r2SCAN meta-GGA predicts that an O atom (bonded to 2 Ga and 1 Zn at 1.83 to 1.88 Å) in a-InGaZnO4 (non-defective cell, melt-quench realization 2) (remark: such values missed their lab check; a learned potential made the glass) has a ¹⁷O NMR quadrupolar coupling parameter C_Q of 5.16 MHz and an electric-field-gradient (EFG) asymmetry η of 0.31.